* Au1 Cu1 Pt1 Sc1 (Pmmm): PET-OMat-S (machine-learned potential) isotropic shear modulus μ (Hill approximation) 23.14 GPa, VRH Young's modulus 65.70 GPa, ν (Hill average) 0.420, longitudinal acoustic velocity (polycrystalline average) 3.618 km/s, S-wave velocity of the polycrystalline material 1.346 km/s, Debye temperature (elastic) 179.5 K
* Ba1 O3 Zn2 (Immm): rigid-ion Morse (force field) (remark: doubtful: it relaxed to a cell whose proportions differ from the given one's by over 8%) isotropic shear modulus μ (Hill approximation) 49.67 GPa, VRH Young's modulus 131.2 GPa, ν (Hill average) 0.320, longitudinal acoustic velocity (polycrystalline average) 5.260 km/s, S-wave velocity of the polycrystalline material 2.704 km/s, Debye temperature (elastic) 384.6 K
* Na2MgSnS4 (I-42m): PBEsol isotropic shear modulus μ (Hill approximation) 12.07 GPa, VRH Young's modulus 32.19 GPa, elastic constant C11 44.05 GPa, elastic constant C12 28.79 GPa, elastic constant C13 10.22 GPa
* Ge3 Ni2 Sc2 (Cmcm): PET-OMat-S (machine-learned potential) isotropic shear modulus μ (Hill approximation) 64.12 GPa, VRH Young's modulus 162.2 GPa, ν (Hill average) 0.265, longitudinal acoustic velocity (polycrystalline average) 5.645 km/s, S-wave velocity of the polycrystalline material 3.192 km/s, Debye temperature (elastic) 419.2 K
* Fe2 Sc7 Te2 (Imm2): PET-OMat-S (machine-learned potential) isotropic shear modulus μ (Hill approximation) 32.25 GPa, VRH Young's modulus 83.63 GPa, ν (Hill average) 0.297, longitudinal acoustic velocity (polycrystalline average) 4.821 km/s, S-wave velocity of the polycrystalline material 2.593 km/s, Debye temperature (elastic) 310.2 K
* O3 Sr2 Y1 (P-3m1), ordering with P-3m1 symmetry, 17% of pairs unlike: SevenNet-l3i5 (machine-learned potential) isotropic shear modulus μ (Hill approximation) 46.08 GPa, VRH Young's modulus 118.0 GPa, elastic constant C11 148.7 GPa, elastic constant C12 57.81 GPa, elastic constant C13 58.27 GPa, elastic constant C33 160.8 GPa
* Cs1 F6 Mn1 V1 (P-31m): SevenNet-0 (machine-learned potential) isotropic shear modulus μ (Hill approximation) 11.97 GPa, VRH Young's modulus 31.63 GPa, frequency of the highest optical mode at Γ in the computed cell 421.4 cm^-1, ΔE vs. P312 order 59.73 meV per atom, ν (Hill average) 0.321, longitudinal acoustic velocity (polycrystalline average) 3.769 km/s
* SrSn2Sb2 (R-3m): MACE-MPA-0 (machine-learned potential) isotropic shear modulus μ (Hill approximation) 17.50 GPa, VRH Young's modulus 45.36 GPa, elastic constant C11 60.17 GPa, elastic constant C12 21.07 GPa, elastic constant C13 29.29 GPa, elastic constant C33 53.39 GPa
* Zn2SbFe3O8 (R-3m): PET-OMat-S (machine-learned potential) isotropic shear modulus μ (Hill approximation) 62.03 GPa, VRH Young's modulus 161.5 GPa, elastic constant C11 216.9 GPa, elastic constant C12 100.2 GPa, elastic constant C13 78.75 GPa, elastic constant C33 275.6 GPa
* Cu2 In1 Lu1 Te4 (P2/m): PET-OMat-S (machine-learned potential) isotropic shear modulus μ (Hill approximation) 17.34 GPa, VRH Young's modulus 45.50 GPa, ν (Hill average) 0.312, longitudinal acoustic velocity (polycrystalline average) 3.029 km/s, S-wave velocity of the polycrystalline material 1.585 km/s, Debye temperature (elastic) 174.1 K
* WRuNi2 (I4/mmm): PET-OMat-S (machine-learned potential) isotropic shear modulus μ (Hill approximation) 115.4 GPa, VRH Young's modulus 300.6 GPa, elastic constant C11 363.7 GPa, elastic constant C12 238.9 GPa, elastic constant C13 179.8 GPa, elastic constant C33 358.5 GPa
* Ga2 N1 P1 (Pmc2_1): GAM isotropic shear modulus μ (Hill approximation) 67.98 GPa, VRH Young's modulus 167.4 GPa, ν (Hill average) 0.231, H_V (empirical estimate) 10.27 GPa, longitudinal acoustic velocity (polycrystalline average) 6.422 km/s